CsZnInCl6 in P312 by optPBE-vdW -> calculated band gap 3.50 eV
Hf2Fe2Ir2TlGa in P-4m2 by DFT-PBEsol -> calculated band gap 0.00 eV
hexagonal Ga$_5$PdLa$_3$ in P$\bar{6}$2m, No. 189 by DFT-r2SCAN -> calculated band gap 0.00 eV
trigonal Ni$_2$IrRu$_7$ in P3m1, No. 156 by DFT-r2SCAN -> calculated band gap 0.00 eV
C10H10AuN2Se8 in P-1 by DFT-r2SCAN (remark: doubtful: the gap is so narrow that the bands may be crossed or inverted) -> calculated band gap 0.12 eV
trigonal VZrHfS$_6$ in P312, No. 149 by PBEsol+SOC -> calculated band gap 0.00 eV
monoclinic W$_4$Nb$_2$TaHf in C2/m, No. 12 by DFT-PBEsol -> calculated band gap 0.00 eV
trigonal W$_3$S$_2$Se$_2$Te$_2$ in P3m1, No. 156 by evGW@r2SCAN -> calculated band gap 1.14 eV
tetragonal CoOs$_4$Hf$_5$ in P4/mmm, No. 123 by HSEsol -> calculated band gap 0.00 eV
tetragonal HgPb$_4$Te$_5$ in I4/mmm, No. 139, under biaxial strain of +1% in the (001) plane by DFT-PBEsol -> calculated band gap 0.00 eV
Mg5Cd3 in Cmmm by DFT-r2SCAN -> calculated band gap 0.00 eV
rhombohedral Ga$_7$P$_6$Sb in R3m, No. 160 by DFT-HSE06 -> calculated band gap 0.68 eV
cubic Rb$_2$SiH$_6$ in Fm$\bar{3}$m, No. 225 by r2SCAN0 -> calculated band gap 4.15 eV
monoclinic Cs$_3$PSeS$_2$ in Cm, No. 8, Cm-ordered, unlike-pair fraction 33% by PBEsol+D3 -> calculated band gap 2.19 eV
triclinic C$_4$H$_8$N$_2$O$_2$Te in P$\bar{1}$, No. 2 by EV93 -> calculated band gap 2.19 eV
monoclinic VAlSe$_4$ in P2/m, No. 10, lattice fixed to that of AlTaSe$_4$ by optB88-vdW -> calculated band gap 0.00 eV